HSE06 run on SnGeTe2(010) slab (space group Cm), 6.4 Å film finished: electron affinity = 4.10 eV
PBE+D3(BJ) run on PbO, sheet finished: electron affinity = 2.04 eV
r2SCAN run on 3R-WS2 (space group R3m), sheet, 3 layers (remark: doubtful) finished: electron affinity = 3.96 eV
PBE run on AlNO4(100) slab (space group I-4), 4.6 Å film finished: electron affinity = 4.67 eV
PBE+D3 run on Al3PAs2(100) slab (space group I-4m2), 4.0 Å film finished: electron affinity = 3.74 eV
r2SCAN run on WMoO6 (space group Pm), sheet, 2 layers (remark: doubtful) finished: electron affinity = 6.98 eV
TPSS run on altaite (PbTe), (001) facet, 9.7 Å film finished: electron affinity = 3.57 eV [expt.: PbTe (Fm-3m): electron affinity = 4.6 eV]
PBEsol run on GaB2As3(110) slab (space group Cmc21), 5.4 Å film finished: electron affinity = 4.57 eV
PBEsol run on wurtzite MgSe (space group P63mc), (11-20) surface, 4.2 Å film finished: electron affinity = 3.33 eV
HSE06@PBE run on Zn3S2Se(010) slab (space group Cc), 17.2 Å film finished: electron affinity = 3.23 eV
PBE0@PBE run on GeSiO4(100) slab (space group Cmmm), 9.2 Å film finished: electron affinity = 4.17 eV
LDA run on GaVC2(11-20) slab (space group P63mc), 8.2 Å film finished: electron affinity = 4.39 eV